Simulation summary

- a W vacancy near the interface of amorphous HfO2 on monolayer WS2, 3.1 Å into the monolayer WS2 from interface 2, at a site bonded to 6 S: HSE06+D3(BJ) (remark: one site in one model; one charge is only metastable; the carrier is trapped on other atoms nearby; not converged with the cell's size; this method missed its lab check) -3/-4 transition energy above the valence-band top of single-layer WS2 2.38 eV, (-3/-4) CTL below the CBM of monolayer WS2 -0.31 eV, thermodynamic transition level ε(-3/-4) relative to the valence band maximum of amorphous HfO2 3.73 eV, thermodynamic transition level (-3/-4), energy below the conduction band minimum of amorphous HfO2 1.82 eV